Computed values

According to r2SCAN+rVV10, Sr9In2As6Te3 (Aem2, #39) has a formation energy of -1.42 eV per atom.